First-principles data

Ir/InGaP$_2$(001) interface / r2SCAN / interface energy 0.46 J/m²
Cu on Cd2SeTe(110) / r2SCAN / interface energy 1.01 J/m²